Calculated properties

Crystal & Space group & Case & Functional & Thermopower S with 1e+18 carriers/cm³ at 300 K [μV K⁻¹] & Thermopower S with 1e+19 carriers/cm³ at 300 K [μV K⁻¹] & Thermopower S with 1e+20 carriers/cm³ at 300 K [μV K⁻¹] \\
\hline
KAlH4P4O14 & P-1, triclinic & n-type carriers & HSE06 + SOC & -409 & -218 & -71 \\